When YCd$_{4}$SbO$_{4}$ in P4/mmm is calculated with SevenNet-l3i5 (machine-learned potential), the heat of formation is -1.2 eV atom⁻¹.

We ran PBEsol on LiMg$_{7}$ in P$\bar{6}$m2 (remark: without LO-TO splitting) and found that its highest optical phonon frequency at Γ is 286 cm⁻¹.

We ran PBEsol on RuCo$_{3}$Si$_{8}$ in Cmmm and found that its heat of formation is -0.5 eV atom⁻¹.

We ran LDA on zinc blende AlAs in F$\bar{4}$3m (+4.5% shear strain between [001] and [110]) and found that its average electron effective mass is 0.31 mₑ. Experimentally, unstrained AlAs (zincblende, F-43m) has an electron mass of 0.35 m_e (300 K).